Calculated properties

1. rhombohedral PrThAsTe (R3m): r2SCAN+rVV10 G-modulus 36 GPa, elastic modulus 94 GPa
2. monoclinic cesium sodium iron oxide (Cs2NaFe3O6) (C2): r²SCAN mass density 4.49 g/cm3, cohesive energy 4.54 eV/atom